- A-type La2O3, Sb on the La site, charge +1, spin 1/2, about C3v symmetry, nucleus: Sb with 4 O at 1.99 Å, part of the defect and with the most spin: r²SCAN on HSE06 geometries (remark: this charge is never the stable one; the isotropic part lacks core polarization; in a test radical the isotropic part was over 25% off the all-electron value) isotropic part of the ¹²¹Sb hyperfine tensor 7740 MHz, ¹²¹Sb dipolar hyperfine coupling T (A∥ = a_iso + 2T) 182 MHz